Calculated properties

| Compound | Case | Method | Remark | Al 2p3/2 binding energy (referenced to the vacuum level of the adsorbate-free surface, calibrated to one measured line) [eV] |
|---|---|---|---|---|
| pristine surface of amorphous Al2O3 | Al atom (in C2H6Al; bonded to 2 C, and to 2 O of the surface) of reacted AlMe2Cl (split into C2H6Al (on Al and O) and Cl (on Al)), coverage 0.90 × 10¹⁴ cm⁻² | r2SCAN ΔSCF on r2SCAN+rVV10 geometries | its lab check passed, but had no case like this; one small patch, and a learned potential made the glass; its calibration, in a metal, may not carry over; other products may be lower | 80.02 |